Relaxed structures from a DFT study of these cases:
- B on C's site with added H near the interface of SiO2 on the polar faces of 4H-SiC
- B on C's site near the interface of SiO2 on the polar faces of 4H-SiC

They can include metastable forms and reference structures, such as a clean host or a free molecule. Learned potentials proposed many of the starting structures, and made any amorphous part.

A periodic cell (BC90H9O63Si120, charge +2), relaxed in HSE06:
283
Lattice="11.0972 0 0 -0.4268 11.089 0 -0.8096 0.6209 25.9901" pbc="T T T"
C 4.061 4.65 0.51
C 3.172 7.648 0.637
C 4.945 1.651 0.666
C 0.974 5.321 0.741
C 6.159 6.883 0.713
C 8.277 9.057 0.711
C 10.856 0.141 0.781
C 7.968 1.067 0.756
C 1.894 2.404 0.783
C 10.019 3.073 0.807
C 7.04 3.914 0.795
C 9.191 6.093 0.824
C 0.19 8.315 0.822
C 5.313 9.84 0.797
C 2.324 10.585 0.777
Si 3.635 2.918 1.248
Si 2.757 5.874 1.181
Si 5.74 5.151 1.302
Si 4.882 8.109 1.342
Si 7.041 10.351 1.291
Si 1.467 0.686 1.399
Si 6.605 2.2 1.37
Si 0.614 3.601 1.405
Si 8.744 4.345 1.407
Si 7.859 7.346 1.359
Si 1.903 8.844 1.359
Si 9.988 9.526 1.389
Si 4.042 11.065 1.379
Si 9.64 1.389 1.519
Si -0.218 6.61 1.452
C 2.764 5.872 3.138
C 3.635 2.925 3.179
C 5.74 5.14 3.207
C 7.888 7.349 3.245
C 4.89 8.101 3.23
C 1.92 8.834 3.249
C 7.048 10.34 3.21
C 1.483 0.696 3.281
C 6.608 2.18 3.257
C 0.633 3.637 3.283
C 8.75 4.386 3.281
C -0.207 6.601 3.308
C 10.013 9.551 3.274
C 4.049 11.063 3.26
C 9.617 1.417 3.354
Si 2.357 4.155 3.83
Si 4.462 6.37 3.831
Si 6.605 8.6 3.843
Si 6.185 0.458 3.873
Si 3.201 1.207 3.869
Si 0.228 1.924 3.935
Si 8.314 2.663 3.902
Si 5.324 3.417 3.852
Si 10.46 4.874 3.904
Si 7.451 5.625 3.861
Si 1.513 7.102 3.862
Si 9.595 7.834 3.897
Si 3.621 9.336 3.877
Si 0.633 10.055 3.892
Si 8.741 10.779 3.911
C 2.365 4.161 5.747
C 4.474 6.378 5.741
C 6.609 8.599 5.748
C 6.191 0.45 5.771
C 3.207 1.206 5.779
C 0.226 1.93 5.814
C 8.321 2.666 5.786
C 5.334 3.416 5.757
C 10.465 4.885 5.787
C 7.462 5.631 5.759
C 1.516 7.111 5.764
C 9.604 7.843 5.786
C 3.629 9.339 5.779
C 0.643 10.064 5.794
C 8.746 10.788 5.795
Si 1.507 0.701 6.415
Si 9.604 1.429 6.391
Si 6.609 2.174 6.377
Si 3.635 2.93 6.391
Si 0.664 3.664 6.386
Si 8.75 4.398 6.377
Si 5.751 5.147 6.365
Si 2.785 5.881 6.388
Si -0.194 6.616 6.377
Si 7.885 7.364 6.368
Si 4.907 8.101 6.376
Si 1.93 8.836 6.402
Si 10.033 9.566 6.409
Si 7.038 10.31 6.398
Si 4.06 11.061 6.401
C 1.513 0.709 8.321
C 9.61 1.43 8.271
C 6.612 2.168 8.267
C 3.64 2.929 8.3
C 0.673 3.669 8.271
C 8.758 4.4 8.263
C 5.754 5.152 8.257
C 2.786 5.886 8.295
C -0.184 6.628 8.262
C 7.887 7.377 8.254
C 4.914 8.103 8.283
C 1.937 8.845 8.309
C 10.041 9.578 8.305
C 7.046 10.319 8.299
C 4.068 11.062 8.318
Si 10.068 3.148 8.848
Si 7.021 3.898 8.836
Si 9.189 6.16 8.825
Si -0.204 0.219 8.92
Si 7.906 0.959 8.906
Si 4.918 1.705 8.933
Si 1.939 2.445 8.932
Si 4.061 4.654 8.92
Si 1.079 5.389 8.911
Si 6.191 6.869 8.896
Si 3.216 7.609 8.926
Si 0.228 8.346 8.915
Si 8.328 9.09 8.913
Si 5.349 9.817 8.922
Si 2.367 10.568 8.941
C 10.079 3.14 10.717
C 7.017 3.886 10.695
C 9.188 6.172 10.678
C 7.918 0.966 10.821
C 1.939 2.461 10.849
C 4.066 4.66 10.835
C 1.075 5.389 10.826
C 6.194 6.867 10.805
C 3.221 7.615 10.843
C 0.232 8.349 10.819
C 8.334 9.097 10.826
C 5.369 9.811 10.849
C -0.623 11.323 10.827
C 4.927 1.721 10.88
C 2.379 10.579 10.88
Si 8.761 4.406 11.084
Si 1.51 0.743 11.446
Si 9.619 1.473 11.44
Si 6.66 2.202 11.446
Si 5.802 5.122 11.392
Si -0.234 6.609 11.389
Si 7.909 7.347 11.387
Si 10.053 9.594 11.412
Si 7.072 10.342 11.445
Si 4.127 11.067 11.42
Si 3.625 2.962 11.504
Si 0.625 3.67 11.451
Si 2.783 5.89 11.452
Si 4.925 8.083 11.483
Si 1.936 8.838 11.457
C 8.756 4.396 12.812
C 1.466 0.765 13.326
C 5.86 5.058 13.283
C -0.286 6.571 13.29
C 7.915 7.337 13.289
C 1.877 8.813 13.346
C 10.054 9.615 13.305
C 9.585 1.505 13.438
C 6.687 2.133 13.415
C 0.566 3.679 13.414
C 2.784 5.921 13.358
C 4.952 8.002 13.441
C 7.027 10.413 13.37
C 3.585 3.059 13.466
Si 10.206 4.849 13.84
Si 7.656 5.487 13.795
Si 9.616 7.858 13.841
B 6.722 0.632 13.926
Si 8.394 2.951 13.868
Si 4.578 6.25 13.922
Si 1.395 7.085 13.913
Si 0.666 10.112 13.93
Si 8.782 10.829 13.948
Si 4.161 11.027 13.9
Si 0.183 1.949 14.004
Si 5.384 3.4 13.984
Si 2.236 4.285 14.029
Si 6.668 8.581 13.972
Si 3.007 1.45 14.141
Si 3.518 8.927 14.234
C 8.745 4.462 15.134
O 5.894 0.396 15.177
H 1.232 7.096 15.363
O 9.577 7.974 15.479
O 5.515 3.587 15.621
O 1.945 4.48 15.644
O 4.732 6.106 15.556
O 7.016 8.595 15.597
O 0.752 10.315 15.573
O 8.754 10.552 15.629
O 0.234 1.684 15.714
O 2.717 1.463 15.765
O 3.225 8.582 15.792
Si 8.508 8.984 16.14
H 8.73 4.507 16.217
Si 1.433 0.654 16.314
Si 5.125 4.875 16.528
H 10.337 1.797 16.8
H 9.425 0.544 16.899
Si 5.978 0.555 16.91
Si 2.303 4.996 17.134
O 7.246 1.527 17.167
O 2.199 6.594 17.287
Si 2.909 8.036 17.28
O 3.819 4.51 17.408
O 4.697 1.286 17.54
O 9.685 1.338 17.452
O 5.756 10.176 17.537
O 6.21 5.276 17.648
O 8.758 8.927 17.708
O 1.093 11.493 17.897
O 4.358 7.923 17.973
O 1.957 9.05 18.093
Si 8.334 2.043 18.249
O 8.658 3.61 18.336
O 1.414 4.316 18.293
O 8.866 6.367 18.611
Si 5.462 8.917 18.575
Si 8.358 7.891 18.897
O 6.747 8.015 18.925
Si 4.527 2.065 18.985
Si 1.394 10.277 18.98
O 5.581 3.26 19.116
Si 5.863 4.853 19.209
O 3.017 2.502 19.27
Si 8.681 4.932 19.358
O 8.166 1.286 19.633
Si 1.857 3.544 19.66
O -0.021 9.99 19.675
H 4.789 5.617 19.831
O 4.891 9.51 19.94
O 5.014 1.021 20.089
O 7.232 5 20.061
O 2.487 10.597 20.145
O 0.536 2.774 20.198
O 9.025 8.439 20.242
O 9.837 4.678 20.429
Si 4.049 10.694 20.622
O 2.369 4.55 20.84
Si 10.019 9.576 20.828
Si 8.595 1.061 21.209
Si -0.533 3.46 21.228
O 9.117 10.845 21.265
O 9.456 2.366 21.623
O 1.04 6.622 21.753
O 7.252 0.912 22.092
O -0.264 8.945 22.062
Si 1.611 5.157 22.159
O 4.471 10.674 22.172
O 0.346 4.134 22.419
Si 0.212 7.579 22.77
Si 5.578 11.505 23.038
O 9.983 6.752 23.22
O 2.499 5.377 23.489
O 5.194 1.546 23.816
O 1.19 7.896 24.018
O 8.817 4.473 24.134
O 6.173 10.648 24.246
O 9.735 2.051 24.316
O 4.195 3.711 24.261
O 5.032 6.035 24.299
O 3.948 8.248 24.287
O 6.683 8.256 24.308
O 2.35 10.139 24.34
O -0.003 11.291 24.349
O 2.628 1.618 24.393
O 8.711 10.403 24.354
Si 9.587 5.876 24.512
Si 3.671 5.167 24.609
Si 4.092 2.214 24.772
Si 5.311 7.54 24.836
Si 2.445 8.59 24.776
Si 7.318 9.69 24.844
Si 1.494 11.356 24.925
Si 9.628 11.658 24.909
Si 8.788 3.135 25.077
O -0.095 5.681 25.32
O 7.441 2.156 25.367
O 8.563 6.784 25.382
H 1.002 3.034 25.679
H 6.26 4.519 25.69
H -0.638 8.891 25.717
H 4.476 10.475 25.694

A periodic cell (BC90H9O63Si120, charge +1, net moment 1 μB), relaxed in HSE06:
283
Lattice="11.0972 0 0 -0.4268 11.089 0 -0.8096 0.6209 25.9901" pbc="T T T"
C 4.064 4.64 0.511
C 3.175 7.631 0.635
C 7.97 1.051 0.743
C 4.938 1.642 0.665
C 0.976 5.305 0.734
C 6.161 6.869 0.71
C 8.278 9.038 0.71
C 10.857 0.119 0.78
C 1.893 2.387 0.774
C 10.021 3.058 0.804
C 7.04 3.896 0.787
C 9.191 6.074 0.815
C 0.189 8.296 0.814
C 5.312 9.825 0.792
C 2.325 10.566 0.771
Si 3.632 2.906 1.246
Si 2.758 5.858 1.179
Si 5.742 5.135 1.299
Si 4.883 8.093 1.338
Si 7.041 10.333 1.282
Si 1.467 0.668 1.392
Si 6.604 2.182 1.36
Si 0.614 3.585 1.397
Si 8.744 4.326 1.4
Si -0.219 6.591 1.445
Si 7.86 7.327 1.355
Si 1.902 8.825 1.352
Si 9.988 9.505 1.386
Si 4.04 11.049 1.372
Si 9.64 1.371 1.51
C 2.759 5.851 3.13
C 6.604 2.159 3.244
C 3.629 2.907 3.171
C 5.736 5.119 3.199
C 7.885 7.327 3.238
C 4.886 8.08 3.222
C 1.914 8.813 3.239
C 7.044 10.32 3.198
C 4.044 11.044 3.249
C 1.478 0.675 3.27
C 9.612 1.395 3.343
C 0.628 3.616 3.273
C 8.745 4.365 3.271
C -0.212 6.579 3.297
C 10.008 9.528 3.266
Si 5.319 3.396 3.844
Si 2.35 4.135 3.824
Si 4.457 6.349 3.823
Si 6.601 8.579 3.835
Si 6.181 0.437 3.863
Si 3.194 1.187 3.859
Si 0.221 1.903 3.925
Si 8.309 2.641 3.893
Si 10.454 4.852 3.895
Si 7.446 5.603 3.855
Si 1.507 7.08 3.853
Si 9.591 7.812 3.89
Si 3.616 9.315 3.867
Si 0.628 10.033 3.883
Si 8.736 10.758 3.902
C 5.324 3.391 5.745
C 2.354 4.137 5.735
C 7.453 5.605 5.747
C 4.464 6.352 5.727
C 1.506 7.084 5.75
C 6.601 8.574 5.735
C 6.182 0.426 5.755
C 3.196 1.183 5.762
C 0.214 1.906 5.8
C 8.31 2.641 5.773
C 10.455 4.859 5.774
C 9.596 7.817 5.774
C 3.619 9.313 5.761
C 0.634 10.039 5.778
C 8.737 10.763 5.782
Si 1.495 0.678 6.401
Si 9.592 1.404 6.383
Si 6.599 2.148 6.369
Si 3.624 2.905 6.38
Si 0.653 3.639 6.378
Si 8.739 4.371 6.368
Si 5.74 5.122 6.355
Si 2.774 5.855 6.379
Si -0.204 6.589 6.368
Si 7.875 7.337 6.358
Si 4.896 8.075 6.364
Si 1.92 8.808 6.386
Si 10.024 9.541 6.397
Si 7.029 10.286 6.388
Si 4.049 11.036 6.385
C 8.745 4.371 8.249
C 5.739 5.125 8.241
C -0.198 6.596 8.246
C 7.875 7.345 8.236
C 1.495 0.683 8.296
C 9.593 1.401 8.259
C 6.598 2.14 8.252
C 3.625 2.901 8.281
C 0.658 3.64 8.259
C 2.772 5.856 8.28
C 4.899 8.073 8.26
C 1.922 8.811 8.282
C 10.028 9.549 8.286
C 7.032 10.291 8.281
C 4.051 11.034 8.287
Si 10.053 3.118 8.841
Si 7.005 3.872 8.825
Si 9.177 6.129 8.818
Si 7.888 0.929 8.902
Si 4.899 1.672 8.919
Si 1.924 2.414 8.918
Si 4.047 4.623 8.909
Si 1.065 5.36 8.904
Si 6.177 6.844 8.882
Si 3.203 7.58 8.912
Si 0.214 8.314 8.899
Si 8.314 9.057 8.895
Si 5.329 9.79 8.904
Si 2.348 10.536 8.909
Si -0.646 11.279 8.908
C 10.062 3.106 10.705
C 6.997 3.865 10.678
C 9.175 6.135 10.668
C 7.891 0.933 10.817
C 4.899 1.681 10.842
C 1.921 2.425 10.833
C 4.05 4.628 10.821
C 1.061 5.356 10.815
C 6.178 6.844 10.784
C 3.206 7.583 10.822
C 0.212 8.309 10.793
C 8.318 9.056 10.794
C 5.337 9.785 10.804
C 2.34 10.539 10.812
C -0.647 11.29 10.81
Si 8.745 4.37 11.08
Si 1.494 0.697 11.416
Si 9.597 1.438 11.441
Si 6.621 2.183 11.423
Si 0.61 3.637 11.444
Si 5.785 5.107 11.379
Si 2.771 5.859 11.445
Si -0.247 6.575 11.389
Si 7.895 7.311 11.379
Si 1.915 8.81 11.425
Si 10.034 9.554 11.391
Si 7.04 10.286 11.414
Si 4.074 11.023 11.429
Si 3.614 2.922 11.482
Si 4.911 8.069 11.465
C 8.746 4.354 12.806
C 1.472 0.712 13.304
C 5.831 5.084 13.265
C 2.78 5.878 13.35
C -0.284 6.539 13.292
C 7.913 7.279 13.278
C 1.873 8.789 13.303
C 10.038 9.569 13.268
C 7.045 10.269 13.312
C 9.575 1.462 13.426
C 6.636 2.202 13.366
C 0.559 3.643 13.4
C 4.931 8.024 13.414
B 3.955 10.952 13.447
C 3.575 2.985 13.467
Si 10.194 4.811 13.835
Si 7.646 5.45 13.784
Si 9.605 7.821 13.844
Si 6.288 0.468 13.949
Si 8.371 2.908 13.866
Si 4.556 6.284 13.914
Si 1.413 7.072 13.894
Si 0.641 10.056 13.882
Si 8.754 10.777 13.93
Si 3.15 1.248 13.954
Si 0.2 1.905 13.981
Si 5.357 3.434 13.951
Si 2.23 4.235 14.026
Si 6.666 8.514 13.958
Si 3.557 9.136 14.103
C 8.726 4.42 15.128
H 1.26 7.124 15.344
O 4.752 6.137 15.548
O 9.547 7.95 15.476
O 0.704 10.24 15.538
O 6.086 0.438 15.56
O 5.5 3.611 15.589
O 1.957 4.473 15.647
O 6.989 8.567 15.588
O 8.741 10.508 15.561
O 2.878 1.188 15.731
O 0.375 1.678 15.658
O 3.284 8.833 15.709
Si 8.485 8.994 16.128
H 8.708 4.46 16.213
Si 1.378 0.551 16.291
H 3.616 1.325 16.41
Si 5.15 4.898 16.514
H 10.285 1.869 17.042
Si 6.156 0.699 17.142
Si 2.352 5.087 17.1
O 2.36 6.696 17.152
Si 3.017 8.175 17.168
O 7.32 1.755 17.42
O 3.838 4.519 17.382
O 4.72 1.433 17.576
O 6.224 5.274 17.651
O 8.724 8.931 17.698
O 9.922 1.528 17.866
O 4.466 8.094 17.862
O 5.907 10.364 17.873
O 1.173 11.483 17.862
O 2.033 9.081 18.086
O 1.462 4.502 18.312
Si 8.546 2.139 18.411
O 8.672 3.756 18.511
O 8.9 6.458 18.727
Si 5.504 9.004 18.68
Si 8.358 7.972 18.946
O 6.748 8.055 19.043
Si 1.433 10.285 18.981
Si 4.494 2.172 19.063
Si 5.839 4.979 19.236
O 2.95 2.553 19.274
O 5.466 3.405 19.307
Si 8.655 5.047 19.498
Si 1.844 3.668 19.66
H 4.766 5.829 19.74
O 0.018 10.006 19.672
O 8.185 1.421 19.802
O 4.806 9.464 20.046
O 4.997 1.052 20.086
O 7.171 5.167 20.132
O 0.494 2.967 20.201
O 2.478 10.649 20.176
O 9.009 8.582 20.275
O 9.756 4.823 20.646
Si 4.039 10.732 20.657
Si 10.055 9.664 20.848
O 2.414 4.625 20.859
Si 8.666 1.148 21.314
Si -0.535 3.582 21.31
O 9.225 10.953 21.352
O 9.525 2.447 21.759
O 1.058 6.681 21.753
O -0.245 8.989 22.076
O 7.328 0.949 22.213
Si 1.654 5.231 22.172
O 4.485 10.761 22.201
O 0.409 4.208 22.484
Si 0.208 7.614 22.77
Si 5.613 11.543 23.082
O 9.985 6.774 23.221
O 2.542 5.484 23.495
O 5.233 1.579 23.873
O 1.168 7.909 24.041
O 8.839 4.461 24.127
O 4.122 3.704 24.242
O 9.772 2.04 24.342
O 5.074 6.001 24.32
O 3.946 8.198 24.282
O 6.688 8.244 24.303
O 2.379 10.12 24.345
O 6.152 10.631 24.281
O 2.631 1.586 24.384
O 8.704 10.396 24.354
O 0.002 11.249 24.353
Si 9.599 5.873 24.498
Si 3.682 5.178 24.614
Si 4.077 2.213 24.777
Si 5.324 7.52 24.835
Si 2.449 8.568 24.777
Si 7.316 9.677 24.846
Si 1.502 11.326 24.92
Si 9.637 11.636 24.911
Si 8.807 3.124 25.073
O -0.088 5.67 25.313
O 7.462 2.139 25.358
O 8.565 6.766 25.374
H 1.002 3.017 25.67
H 6.262 4.504 25.683
H -0.64 8.871 25.71
H 4.472 10.457 25.69

A periodic cell (BC90H9O63Si120), relaxed in HSE06:
283
Lattice="11.0972 0 0 -0.4268 11.089 0 -0.8096 0.6209 25.9901" pbc="T T T"
C 4.062 4.638 0.511
C 3.171 7.627 0.635
C 7.967 1.049 0.742
C 4.935 1.639 0.663
C 0.974 5.302 0.733
C 6.158 6.866 0.711
C 8.274 9.035 0.71
C 10.854 0.115 0.781
C 1.89 2.384 0.772
C 10.017 3.055 0.804
C 7.036 3.893 0.786
C 9.188 6.07 0.813
C 0.185 8.292 0.812
C 5.308 9.822 0.79
C 2.321 10.563 0.77
Si 3.629 2.902 1.247
Si 2.755 5.855 1.182
Si 5.739 5.132 1.302
Si 4.879 8.09 1.341
Si 7.037 10.33 1.284
Si 1.463 0.665 1.393
Si 6.601 2.179 1.362
Si 0.611 3.582 1.399
Si 8.74 4.323 1.401
Si -0.223 6.587 1.445
Si 7.857 7.324 1.357
Si 1.898 8.821 1.353
Si 9.984 9.502 1.388
Si 4.037 11.046 1.373
Si 9.636 1.368 1.512
C 2.755 5.847 3.128
C 6.598 2.155 3.243
C 3.624 2.903 3.168
C 5.731 5.115 3.199
C 7.88 7.323 3.236
C 4.881 8.076 3.22
C 1.909 8.809 3.237
C 7.038 10.317 3.197
C 4.039 11.04 3.247
C 1.473 0.672 3.268
C 9.606 1.392 3.341
C 0.623 3.613 3.271
C 8.739 4.361 3.269
C -0.218 6.575 3.295
C 10.003 9.524 3.265
Si 5.313 3.391 3.847
Si 2.345 4.131 3.827
Si 4.452 6.345 3.826
Si 6.595 8.575 3.838
Si 6.175 0.433 3.867
Si 3.189 1.183 3.862
Si 0.215 1.899 3.927
Si 8.303 2.637 3.896
Si 10.449 4.848 3.897
Si 7.441 5.599 3.858
Si 1.501 7.076 3.855
Si 9.585 7.808 3.893
Si 3.61 9.311 3.87
Si 0.622 10.03 3.885
Si 8.73 10.754 3.905
C 5.317 3.386 5.743
C 2.348 4.131 5.733
C 7.446 5.601 5.745
C 4.457 6.348 5.726
C 1.498 7.078 5.745
C 6.594 8.57 5.733
C 6.174 0.421 5.754
C 3.189 1.178 5.76
C 0.205 1.903 5.796
C 8.302 2.637 5.771
C 10.447 4.854 5.771
C 9.589 7.812 5.771
C 3.612 9.309 5.759
C 0.626 10.034 5.775
C 8.729 10.759 5.78
Si 1.486 0.674 6.403
Si 9.584 1.4 6.387
Si 6.59 2.143 6.376
Si 3.617 2.899 6.386
Si 0.645 3.634 6.381
Si 8.732 4.366 6.372
Si 5.733 5.117 6.359
Si 2.767 5.85 6.382
Si -0.211 6.584 6.37
Si 7.868 7.333 6.362
Si 4.889 8.072 6.369
Si 1.913 8.803 6.389
Si 10.016 9.537 6.401
Si 7.02 10.282 6.395
Si 4.041 11.031 6.392
C 8.736 4.365 8.246
C 5.731 5.12 8.238
C -0.206 6.59 8.242
C 7.867 7.341 8.233
C 1.483 0.679 8.287
C 9.582 1.397 8.257
C 6.587 2.134 8.252
C 3.617 2.895 8.279
C 0.65 3.636 8.256
C 2.764 5.85 8.276
C 4.892 8.07 8.258
C 1.913 8.803 8.273
C 10.019 9.544 8.281
C 7.021 10.287 8.28
C 4.039 11.028 8.283
Si 10.044 3.113 8.845
Si 6.996 3.865 8.831
Si 9.168 6.124 8.82
Si 7.878 0.924 8.912
Si 4.888 1.662 8.934
Si 1.915 2.408 8.921
Si 4.039 4.617 8.912
Si 1.058 5.355 8.907
Si 6.169 6.84 8.886
Si 3.195 7.576 8.914
Si 0.205 8.309 8.899
Si 8.303 9.054 8.901
Si 5.316 9.789 8.918
Si 2.333 10.53 8.913
Si -0.656 11.275 8.91
C 10.056 3.101 10.703
C 6.989 3.856 10.678
C 9.168 6.13 10.665
C 7.881 0.929 10.818
C 4.886 1.669 10.845
C 1.912 2.419 10.828
C 4.043 4.623 10.816
C 1.056 5.351 10.813
C 6.172 6.838 10.78
C 3.198 7.578 10.817
C 0.201 8.301 10.786
C 8.307 9.053 10.791
C 5.322 9.786 10.808
C 2.322 10.531 10.789
C -0.66 11.285 10.804
Si 8.736 4.364 11.083
Si 1.484 0.684 11.411
Si 9.586 1.433 11.446
Si 6.608 2.171 11.443
Si 0.605 3.631 11.446
Si 5.779 5.101 11.382
Si 2.768 5.856 11.445
Si -0.254 6.57 11.389
Si 7.888 7.308 11.381
Si 1.904 8.809 11.42
Si 10.024 9.548 11.392
Si 7.026 10.284 11.435
Si 3.61 2.913 11.482
Si 4.907 8.071 11.467
Si 4.028 11.007 11.479
C 8.747 4.354 12.805
C 1.462 0.707 13.296
C 5.825 5.081 13.264
C 2.78 5.873 13.347
C -0.285 6.533 13.289
C 7.909 7.277 13.277
C 1.869 8.779 13.295
C 10.04 9.564 13.264
C 7.064 10.276 13.319
C 9.575 1.461 13.421
C 6.649 2.2 13.374
C 0.559 3.638 13.4
C 4.928 8.03 13.405
C 3.572 2.97 13.454
B 4.031 10.976 13.455
Si 10.193 4.806 13.833
Si 7.644 5.447 13.781
Si 9.604 7.819 13.838
Si 3.169 1.199 13.9
Si 8.359 2.9 13.856
Si 5.36 3.416 13.939
Si 4.557 6.291 13.908
Si 1.413 7.073 13.887
Si 6.666 8.534 13.948
Si 0.641 10.049 13.87
Si 8.748 10.771 13.92
Si 6.224 0.443 13.965
Si 0.199 1.894 13.97
Si 2.239 4.222 14.018
Si 3.552 9.182 14.06
C 8.725 4.416 15.123
H 1.256 7.119 15.337
O 4.76 6.141 15.546
O 9.547 7.942 15.473
O 0.706 10.232 15.529
O 6.24 0.463 15.606
O 5.491 3.607 15.582
O 1.978 4.472 15.646
O 6.994 8.568 15.586
O 8.766 10.506 15.558
O 2.881 1.178 15.708
O 0.371 1.67 15.653
O 3.284 8.852 15.681
Si 8.49 8.997 16.115
H 8.709 4.458 16.208
Si 1.39 0.548 16.267
H 3.621 1.308 16.371
Si 5.161 4.896 16.5
H 10.276 1.813 17.019
Si 2.373 5.102 17.088
O 2.39 6.711 17.145
Si 3.036 8.199 17.136
Si 6.203 0.732 17.16
O 3.855 4.533 17.39
O 7.316 1.83 17.494
O 4.744 1.439 17.585
O 6.245 5.263 17.637
O 8.731 8.936 17.69
O 4.488 8.141 17.836
O 1.178 11.485 17.846
O 9.931 1.522 17.872
O 5.956 10.407 17.926
O 2.049 9.085 18.079
O 1.48 4.528 18.31
Si 8.579 2.168 18.433
O 8.741 3.781 18.538
Si 5.521 9.031 18.676
O 8.921 6.483 18.754
Si 8.364 7.994 18.944
O 6.754 8.065 19.049
Si 1.447 10.293 18.962
Si 4.503 2.183 19.057
Si 5.85 4.99 19.221
O 2.954 2.562 19.271
O 5.457 3.425 19.328
Si 8.675 5.07 19.516
Si 1.857 3.686 19.649
H 4.791 5.863 19.716
O 0.036 10.014 19.673
O 8.226 1.452 19.83
O 4.81 9.469 20.048
O 4.999 1.073 20.101
O 7.179 5.173 20.126
O 0.498 3.001 20.198
O 2.487 10.661 20.166
O 9.006 8.619 20.274
Si 4.047 10.744 20.649
O 9.757 4.853 20.689
Si 10.07 9.681 20.845
O 2.429 4.636 20.858
Si 8.694 1.166 21.336
Si -0.521 3.604 21.32
O 9.258 10.974 21.374
O 9.552 2.464 21.788
O 1.065 6.688 21.753
O -0.24 8.99 22.075
O 7.35 0.959 22.23
Si 1.671 5.241 22.169
O 4.498 10.768 22.198
O 0.431 4.217 22.495
Si 0.208 7.616 22.767
Si 5.622 11.55 23.079
O 9.986 6.774 23.22
O 2.556 5.502 23.493
O 5.238 1.584 23.872
O 1.163 7.908 24.043
O 8.841 4.458 24.127
O 4.111 3.701 24.24
O 9.773 2.037 24.349
O 5.082 5.996 24.324
O 3.942 8.189 24.283
O 6.684 8.244 24.303
O 2.379 10.115 24.345
O 6.152 10.633 24.281
O 2.633 1.579 24.381
O 8.703 10.392 24.357
O 0.001 11.245 24.354
Si 9.6 5.871 24.496
Si 3.685 5.179 24.617
Si 4.077 2.21 24.776
Si 5.323 7.517 24.838
Si 2.447 8.563 24.779
Si 7.312 9.677 24.848
Si 1.502 11.321 24.921
Si 9.637 11.631 24.915
Si 8.806 3.122 25.075
O -0.089 5.668 25.312
O 7.46 2.139 25.356
O 8.562 6.761 25.371
H 0.998 3.014 25.668
H 6.259 4.501 25.683
H -0.645 8.868 25.709
H 4.469 10.454 25.688
